DFT results

Task: estimate the DFT (PBEsol) result for a (001) slab of Pt4Sn in Imma (7.3 Å thick).
Answer: surface energy 1.8 J/m²